Calculated properties

With r²SCAN+U, we obtain for akatoreite (Mn₉Al₂Si₈O₂₄(OH)₈) a theoretical smallest valence-to-conduction band separation at the same k-point of 3.33 eV. With HSE, we obtain for Rb₃SmTm₂Te₆ in C2/m (remark: 4f levels left out) a theoretical band gap Eg of 1.9 eV.